r2SCAN on r2SCAN+rVV10 geometries predicts that an F atom (bonded to Ta; F-Ta 1.88 Å) of intact adsorbed TaF5 on clean Ru(0001) (areal coverage of 0.99 per square nanometer) has a F Bader charge (ground state) of -0.61 e.
r2SCAN on r2SCAN+rVV10 geometries predicts that a surface F atom (bonded to Al of the adsorbate; 0.7 Å below the adsorbate-free surface's top heavy atom) beside reacted AlCl3 (split into AlCl2F (with F from the slab, on F) and Cl (on Si)) on F-terminated Si(100)-(2×1) (one F per dimer atom) (areal coverage of 0.85 per square nanometer) (remark: other products may be lower) has a F Bader charge (ground state) of -0.87 e and a Bader charge on core-ionised F, counting the hole's positive charge of -0.05 e.
r2SCAN on r2SCAN+rVV10 geometries predicts that an F atom (in C2F3O2; bonded to C; one of 3 alike) of the adsorbed product of the step OH* + CF3COOH → O2CCF3* + H2O on hydroxylated monoclinic ZrO2(-111), with 4.5 bridging OH per nm² (coverage 0.75 per nm²) (remark: the product may have lower forms) has a F Bader charge (ground state) of -0.66 e, a Bader charge on core-ionised F, counting the hole's positive charge of 0.08 e and an increase in the adsorbate's Bader electron population with the core hole (an overestimate of the charge transfer) of 0.11.
r2SCAN meta-GGA gives an added fluorine atom in amorphous TaN (in one cell, at the highest saddle of the easiest endless path, with nearby atoms Ta 2.10, Ta 2.10, Ta 2.20, Ta 2.32 Å away) (remark: a learned potential made the glass) a Bader effective charge of F of -0.84 e, an approximate volume change per added F atom of 8.8 Å3 and a largest displacement magnitude among host atoms (on N) of 0.44 Å.
r2SCAN on r2SCAN+rVV10 geometries predicts that an F atom (bonded to 2 Al of the surface; one of 2 alike) of reacted XeF2 (split into Xe (with no bond to the surface) and 2 × F (on Al)) on clean (110) surface of NiAl (areal coverage of 1.08 per square nanometer) (remark: other products may be lower) has a F Bader charge (ground state) of -0.94 e, a Bader charge on core-ionised F, counting the hole's positive charge of -0.16 e and an increase in the adsorbate's Bader electron population with the core hole (an overestimate of the charge transfer) of 0.26.
r2SCAN on r2SCAN+rVV10 geometries predicts that a surface F atom (bonded to Si; 0.9 Å below the surface's top heavy atom; one of 5 alike) of amorphous Si3N4 with 4.3 F and 4.3 NH per nm² (remark: one small patch, and a learned potential made the glass; the surface is metastable, as it has a lower form) has a F Bader charge (ground state) of -0.85 e, a Bader charge on core-ionised F, counting the hole's positive charge of -0.03 e and a peak-to-peak variation of the initial-state fluorine 1s shift among like atoms of 0.55 eV.
r2SCAN meta-GGA predicts that interstitial F in TiSi2 (Fddd) (another low site, F next to 2 Si and 1 Ti, host Si displaced off the lattice sites, 1.14 Å from the nearest ideal Si site) has a net Bader charge of fluorine of -0.98 e and a QTAIM atomic basin volume of F of 9.2 Å3.
r2SCAN on r2SCAN+rVV10 geometries gives an F atom (bonded to Si; one of 2 alike) of intact adsorbed SiF2 on bare RuAl(110) (coverage 1.00 per nm²) a F Bader charge (ground state) of -0.86 e, a Bader charge on core-ionised F, counting the hole's positive charge of -0.08 e and an increase in the adsorbate's Bader electron population with the core hole (an overestimate of the charge transfer) of 0.81.
r2SCAN on r2SCAN+rVV10 geometries predicts that an F atom (bonded to Ti of the surface; one of 2 alike) of reacted F2 (split into 2 × F (on Ti)) on TiN(111) slab capped by a complete O plane in place of the next N plane, with one O–H bond per three capping O atoms (areal coverage of 1.08 per square nanometer) (remark: an idealized termination; other products may be lower) has a F Bader charge (ground state) of -0.66 e, a Bader charge on core-ionised F, counting the hole's positive charge of 0.02 e, an increase in the adsorbate's Bader electron population with the core hole (an overestimate of the charge transfer) of 0.36 and a peak-to-peak variation of the initial-state fluorine 1s shift among like atoms of 0.10 eV.
r2SCAN on r2SCAN+rVV10 geometries gives an F atom (bonded to N; one of 2 alike) of intact adsorbed NF2 on clean Cu(111) (areal coverage of 1.14 per square nanometer) a F Bader charge (ground state) of -0.38 e, a Bader charge on core-ionised F, counting the hole's positive charge of 0.08 e, an increase in the adsorbate's Bader electron population with the core hole (an overestimate of the charge transfer) of 0.68 and a peak-to-peak variation of the initial-state fluorine 1s shift among like atoms of 0.12 eV.
r2SCAN meta-GGA gives an added fluorine atom in amorphous Ta36Si14N50 (in one cell, at the most stable site, with nearby atoms Ta 2.07, Ta 2.09, N 2.49 Å away) (remark: a learned potential made the glass) a Bader effective charge of F of -0.75 e, an approximate volume change per added F atom of 4.5 Å3 and a largest displacement magnitude among host atoms (on N) of 0.22 Å.
r2SCAN on r2SCAN+rVV10 geometries gives an F atom (bonded to C; one of 2 alike) of gaseous difluorocarbene (CF2) (single molecule in vacuum) a F Bader charge (ground state) of -0.68 e and a Bader charge on core-ionised F, counting the hole's positive charge of 0.07 e.
r2SCAN on r2SCAN+rVV10 geometries predicts that a surface F atom (bonded to 2 Al; 2.4 Å below the adsorbate-free surface's top heavy atom) beside reacted BCl3 (split into BCl2 (on O) and Cl (on Al)) on non-crystalline Al2O3 carrying 7.2 fluorine atoms per nm² of surface (areal coverage of 0.90 per square nanometer) (remark: one small patch, and a learned potential made the glass; the surface is metastable, as it has a lower form; other products may be lower) has a F Bader charge (ground state) of -0.90 e and a Bader charge on core-ionised F, counting the hole's positive charge of -0.08 e.
r2SCAN meta-GGA gives F on O's site next to interstitial F in monoclinic HfO2 (P21/c) (charge 0, on the O site with 3 Hf at 2.04 to 2.14 Å, atom: F with 1 F at 2.21 Å, 3 Hf at 2.24 to 2.47 Å and 7 O at 2.36 to 2.85 Å, part of the defect) a net Bader charge on F in the ground state of -0.80 e.
r2SCAN meta-GGA gives a fluorine atom occupying an oxygen lattice site next to an oxygen-on-nitrogen antisite in sinoite (disilicon dinitride oxide) (charge -2, atom: F with 1 Si at 1.81 Å, part of the defect) a net Bader charge on F in the ground state of -0.89 e.
r2SCAN meta-GGA predicts that a fluorine atom occupying an oxygen lattice site next to a tin atom occupying a zinc lattice site in wurtzite zinc(II) oxide (P63mc) (charge +1, atom: F with 3 Zn at 2.06 Å and 2 O at 2.64 to 2.65 Å, part of the defect) has a net Bader charge on F in the ground state of -0.82 e.